- rhombohedral C3 N1 Y8 (R-3m), neutral antisite N on the C sublattice, 24-atom host supercell: r2SCAN density of states within about 0.4 eV of the Fermi level 0.695 states/eV per atom
- tetragonal C1 Ge3 Si4 (P-4m2): LAK density of states within about 0.4 eV of the Fermi level 0.039 states/eV per atom
- tetragonal As4 Be1 Mg1 Sn2 (I-4), Sr on the Mg site, 1-in-4 replacement: HSE06 calculated widest gap near the Fermi level 1.036 eV, calculated gap between filled and empty levels 1.036 eV
- V2W (P-3m1): HSEsol calculated band gap 0.00 eV
- trigonal Cd3 Mg3 Se4 Te2 (P3m1), Sb on the Te site (next to 4 Cd), 1-in-8 replacement: PET-OMat-S (machine-learned potential) substitution energy 1.37 eV
- orthorhombic Ca2 Ge3 Pd4 Sn1 (C222), Zn on the Ge site (4-fold site), 1-in-9 replacement: PET-OMat-S (machine-learned potential) substitution energy -0.13 eV
- VIr8 (I4/mmm), (100) surface, 8.1 Å film: PBEsol work function 4.94 eV
- trigonal C3 Hf2 Zr1 (P-3m1), Nb on the Zr site, doped with 12.5% niobium: PBEsol density of states within about 0.4 eV of the Fermi level 0.166 states/eV per atom
- (10-10) hexagonal In3 Ni1 Sn2 Y3 surface (P-62m), thickness t = 19.5 Å: vdW-DF2 calculated band gap 0.00 eV
- cubic Bi1 Cu3 O4 (Pm-3n), neutral Bi-site vacancy, 32-atom supercell, referenced to the pure elements: PET-MAD-S 1.6 (machine-learned potential) defect formation energy 1.86 eV
- (010) monoclinic Pt1 Se1 Te1 surface (P21/m), thickness t = 5.9 Å: r2SCAN work function 5.22 eV
- (11-20) rhombohedral Ag1 Ga1 Te2 surface (R3m), thickness t = 4.4 Å: r2SCAN+SOC ionization energy 5.67 eV
- rhombohedral C1 Cl1 Gd2 (R-3m): PBEsol net moment 3.55 μB/atom
- monoclinic Ca3 Ge4 Pt2 Rh2 (C2/m), Sn on the Ge site (3-fold site), 1-in-12 replacement: r2SCAN lattice constant a 5.932 Å, lattice constant b 24.99 Å, lattice constant c 4.176 Å, mean distance from the doped site to its 3 nearest neighbours 2.601 Å, change in volume per atom 1.395 %
- Ta2W (P-3m1), (0001) surface, 8.5 Å film: HISS (remark: doubtful: it includes the strain energy of another functional's geometry) surface energy 3.33 J/m2
- triclinic C1 Nb1 Ta3 (P-1): vdW-DF3-opt2 density of states within about 0.4 eV of the Fermi level 0.664 states/eV per atom
- rhombohedral ordered Mg0.2Hg0.8Te (R3m): SevenNet-l3i5 (machine-learned potential) (remark: without LO-TO splitting) top optical phonon 234 cm-1
- monoclinic In1 Se2 (C2/m), ultrathin sheet, 2 monolayers: rVV10 electron affinity 5.51 eV
- (100) tetragonal As2 In4 P1 Sb1 surface (I-42m), thickness t = 15.4 Å: r2SCAN+D3(BJ) (remark: doubtful) work function 4.56 eV
- monoclinic Bi2 O10 Se3 (C2/c), Pb on the Bi site, 1-in-4 replacement: HSE06 calculated widest gap near the Fermi level 3.575 eV, calculated gap between filled and empty levels 1.428 eV, net spin moment of the cell 1 μB, largest spin moment on one atom 0.311 μB
- (010) monoclinic Cu1 Ni1 Zr2 surface (P21/m), thickness t = 6.2 Å: r2SCAN+rVV10 calculated band gap 0.00 eV
- hexagonal Ga1 Rh1 U1 (P-62m), neutral U interstitial, 27-atom host supercell: PBEsol largest shift of a host atom 1.315 Å
- zincblende MgSe (F-43m), Ge on the Mg site, 1-in-27 replacement: DD-r2SCANH calculated widest gap near the Fermi level 2.990 eV, calculated gap between filled and empty levels 2.990 eV; vs measured: undoped MgSe (zinc blende, F-43m): band gap = 4.05 eV (300 K)
- (100) tetragonal Al4 Co1 Ni1 Ru2 surface (I4/mmm), thickness t = 10.4 Å: PBEsol density of states within about 0.2 eV of the Fermi level 0.660 states/eV per atom
- monoclinic Al2 Ge1 O9 Ti2 (C2/m), neutral Li interstitial defect, 56-atom supercell, referenced to the pure elements: r2SCAN (remark: doubtful: the cell isn't fully relaxed) defect formation energy -1.49 eV
- cubic Cr1 H6 K2 Na1 (Fm-3m): GAM largest spin moment on one atom 3.134 μB
- (11-20) rhombohedral Ca1 Cl1 N1 Sr1 surface (R3m), thickness t = 7.5 Å: HISS calculated band gap 1.96 eV
- NiAs-type AlP, Se on the Al site, 1-in-18 replacement: PBEsol density of states within about 0.4 eV of the Fermi level 0.125 states/eV per atom
- (100) orthorhombic Ge1 La1 N1 Ru2 surface (Cmcm), thickness t = 3.9 Å: PBEsol surface energy 1.66 J/m2
- monoclinic Ca2 Mn1 O6 Sb1 (C2/m), Ge on the Sb site, 1-in-4 replacement: r2SCAN (remark: not the ground state) lattice constant a 9.384 Å, lattice constant b 5.428 Å, lattice constant c 5.450 Å, mean distance from the doped site to its 6 nearest neighbours 1.919 Å, change in volume per atom -4.046 %
- orthorhombic Cl3 F1 K2 V1 (Immm): PBEsol+DMFT (remark: not the ground state) calculated band gap 3.25 eV
- LiCu2Si (Fm-3m), (110) surface, 6.0 Å film: HSE12s (remark: doubtful: it includes the strain energy of another functional's geometry) surface energy 1.20 J/m2